Simulation summary

[r²SCAN] zinc-blende GaAs, manganese on the gallium site, q = -1, 5 unpaired spins: Mn displacement from the ideal lattice site = 0.00 angstrom
[r²SCAN] wurtzite AlN (P63mc), manganese on the aluminum site, q = +2, 2 unpaired spins: Mn displacement from the ideal lattice site = 0.03 angstrom